Task: estimate the DFT (r2SCAN) result for the (010) surface of Ni7Al3 (C2/m) (3.6 Å film).
Answer: work function 4.72 eV

Task: estimate the hybrid DFT (HSE06) result for the (110) Heusler GaNi2Ta surface (thickness t = 6.3 Å).
Answer: work function 4.50 eV

Task: estimate the mBEEF result for the (110) CuMgPdZr surface (F-43m, #216) (thickness t = 9.1 Å).
Answer: work function 3.70 eV

Q: What does HISS+SOC give for the (0001) PdRh2 surface (P-3m1, #164) (thickness t = 13.2 Å)?
A: The work function is 4.92 eV.

Task: estimate the WC result for the (11-20) AgAu surface (P-6m2, #187) (thickness t = 8.6 Å).
Answer: work function 4.63 eV

Task: estimate the DFT (r2SCAN) result for the (11-20) C4MoTaZr2 surface (R3m, #160) (thickness t = 8.0 Å).
Answer: work function 3.50 eV

Q: What does hybrid DFT (HSE06) give for the (11-20) C3SiTiW surface (P3m1, #156) (thickness t = 9.5 Å)?
A: The work function is 4.05 eV.

Q: What does DFT (r2SCAN) give for the (101) In5Mg4Zn surface (P4/mmm, #123) (thickness t = 9.4 Å)?
A: The work function is 3.91 eV.

Q: What does r²SCAN+D3(BJ) give for the (100) HfPd2Pt surface (I4/mmm, #139) (thickness t = 4.0 Å)?
A: The work function is 4.47 eV.

Task: estimate the DFT (PBEsol) result for the (010) BiCaRh surface (Pnma, #62) (thickness t = 9.3 Å).
Answer: work function 3.64 eV

Q: What does optB88-vdW give for the (100) surface of CrNi4 (I4/m) (8.3 Å film) (remark: doubtful)?
A: The work function is 4.41 eV.

Q: What does DFT (PBEsol) give for the (010) surface of Sr3Au4Al2 (C2/m) (4.6 Å film)?
A: The work function is 3.16 eV.